Simulation summary

formula	symmetry	method	result
C16H6AuCuF10N2	P1	r2SCAN+rVV10 shifted to the HSE06 gap	zero-frequency electronic refractive index 1.79; clamped-ion dielectric permittivity ε(∞) 3.21; RI at 589 nm 1.85; birefringence in the long-wavelength limit 0.358; birefringence Δn at 589 nm 0.377; Abbe's number 19
PtSrBaO3	C2/m	r2SCAN shifted to the HSE06 gap	zero-frequency electronic refractive index 2.27; clamped-ion dielectric permittivity ε(∞) 5.13; RI at 589 nm 2.41; birefringence in the long-wavelength limit 0.182; birefringence Δn at 589 nm 0.266; photon energy hν at the 1 per micron onset of direct absorption 2.71 eV